Calculated properties

1. SiO2 in P4_12_12, α-cristobalite, shear on (010) along [100], other stresses relaxed: r²SCAN strain normal to the shear plane at 42% shear strain -9.1 %, strain normal to the shear plane at 45.5% shear strain -10.2 %, strain normal to the shear plane at 49% shear strain -11.3 %, strain normal to the shear plane at 52.5% shear strain -12.4 %